Task: estimate the rev-vdW-DF2 result for Al(CH3)3 adsorbed on a (321) molybdenum surface already carrying 1.8 acetylacetonate groups per square nanometer (1.67 nm² cell, acac: acetylacetonate) (remark: this method missed its lab check on clean surfaces; an adsorbed state may be short-lived; it may split as it lands; the layer has a lower arrangement that the search missed; the clean surface's cell may differ in width).
Answer: change in adsorption energy from the clean surface (positive if weaker) 0.36 eV

Task: estimate the r²SCAN+rVV10//rev-vdW-DF2 result for NH3(ads) on PhEt/Ru(10-15) (PhEt coverage 1.8 nm⁻²) (1.69 nm² cell, PhEt: ethylbenzene) (remark: the same calculation in rev-vdW-DF2 missed its lab check on clean surfaces; the clean surface's cell may differ in width).
Answer: change in adsorption energy from the clean surface (positive if weaker) 0.45 eV

Q: What does r²SCAN+rVV10//rev-vdW-DF2 give for Ti(C6H6)2(ads) on TiSi2(111) (C54 phase, Si-terminated, precovered with C6H6 at 1.7 × 10¹⁴ cm⁻²) (1.82 nm² cell) (remark: the same calculation in rev-vdW-DF2 missed its lab check on clean surfaces; it binds differently on the clean surface)?
A: The change in adsorption energy from the clean surface (positive if weaker) is -0.06 eV.

Task: estimate the RPBE//rev-vdW-DF2 result for MoO2Cl2* on Si-terminated tetragonal MoSi2(112) with Cl* preadsorbed at 4.8 nm⁻² (1.24 nm² cell) (remark: the same calculation in rev-vdW-DF2 missed its lab check on clean surfaces; the surface itself rearranges; the layer rearranges into a higher form than its reference, and a lower one may exist; an adsorbed state may be short-lived).
Answer: change in adsorption energy from the clean surface (positive if weaker) 1.67 eV

Task: estimate the rev-vdW-DF2 result for rhodium cyclo[CCH2CH2CHCHCH2CH2CH] fragment on Rh(211) with a 15.0 O/nm² precoverage (1.07 nm² cell) (remark: this method missed its lab check on clean surfaces; the surface itself rearranges; the search may have missed a lower arrangement of the layer; the clean surface was searched harder than the layer).
Answer: change in adsorption energy from the clean surface (positive if weaker) 1.53 eV

Q: What does rev-vdW-DF2 give for the CH2OH adsorbate on Ir(111) with an existing adlayer of 1.9 C5H4Me per nm² (1.61 nm² cell) (remark: this method missed its lab check on clean surfaces; the clean surface's cell may differ in width)?
A: The change in adsorption energy from the clean surface (positive if weaker) is 0.21 eV.

Task: estimate the r²SCAN+rVV10//rev-vdW-DF2 result for CH3 adsorbed on Si-terminated CoSi2(111) precovered with 0.7 iPr-dad per nm² (1.49 nm² cell, iPr-dad: 1,4-diisopropyl-1,4-diazabutadiene) (remark: the same calculation in rev-vdW-DF2 missed its lab check on clean surfaces; the clean surface's cell may differ in width).
Answer: change in adsorption energy from the clean surface (positive if weaker) 0.02 eV

Task: estimate the r²SCAN+rVV10//rev-vdW-DF2 result for Si2Cl6 adsorbed on Si-terminated Mo3Si(110) precovered with 7.4 Cl per nm² (1.35 nm² cell) (remark: the same calculation in rev-vdW-DF2 missed its lab check on clean surfaces; it binds differently on the clean surface).
Answer: change in adsorption energy from the clean surface (positive if weaker) 0.21 eV

Task: estimate the RPBE//rev-vdW-DF2 result for Ni(CH2CHCH2)Cp adsorbed on Ni/Si-terminated NiSi(111) precovered with 4.3 I per nm² (1.16 nm² cell) (remark: the same calculation in rev-vdW-DF2 missed its lab check on clean surfaces; it binds differently on the clean surface).
Answer: change in adsorption energy from the clean surface (positive if weaker) 1.34 eV

Q: What does r²SCAN+rVV10//rev-vdW-DF2 give for RuCl2(CO)3 adsorbed on the Ru/Si-terminated (110) facet of RuSi with CsCl-type structure at an I precoverage of 4.1 per nm² (0.97 nm² cell) (remark: the same calculation in rev-vdW-DF2 missed its lab check on clean surfaces; it binds differently on the clean surface)?
A: The change in adsorption energy from the clean surface (positive if weaker) is 1.41 eV.

Q: What does rev-vdW-DF2 give for Al(CH3)2Cl adsorbed on a RuAl(100) slab, Al-terminated and precovered with 2.5 EtCp per nm² (1.61 nm² cell) (remark: this method missed its lab check on clean surfaces; the search may have missed a lower arrangement of the layer; the clean surface's cell may differ in width)?
A: The change in adsorption energy from the clean surface (positive if weaker) is 0.94 eV.

Q: What does RPBE//rev-vdW-DF2 give for Cu(acac)2 adsorbed on Al-terminated θ-CuAl2(001) precovered with 1.6 acac per nm² (1.83 nm² cell, acac: acetylacetonate) (remark: the same calculation in rev-vdW-DF2 missed its lab check on clean surfaces; the surface itself rearranges; the layer rearranges into a higher form than its reference, and a lower one may exist; an adsorbed state may be short-lived; it may split as it lands; the clean surface was searched harder than the layer)?
A: The change in adsorption energy from the clean surface (positive if weaker) is 1.50 eV.